First-principles data

L12 AuCu3 by r2SCAN+D3 → isotropic modulus of rigidity 57.1 GPa, polycrystalline elastic modulus E 154 GPa, isotropic Poisson's ratio 0.352, C11 217 GPa, C12 152 GPa, C13 152 GPa [experiment: C11 190.7 GPa (single crystal), C12 138.3 GPa (fcc, single crystal, ordered); AuCu3 (fcc, Fm-3m): Young's modulus 114.74 GPa (polycrystal)]